Simulation summary

| Compound | Space group | Case | Method | Remark | Surface energy per unit area [J/m^2] |
|---|---|---|---|---|---|
| ordered AlAs0.6Sb0.4 | Cm | (010)-oriented surface, 4.2 Å thin film | PBEsol+D3 | doubtful: it includes the strain energy of another functional's geometry | 0.7 |
| Sc2InSe | R-3m | (11-20) surface, 5.4 Å film | HISS | doubtful: it includes the strain energy of another functional's geometry | 1.1 |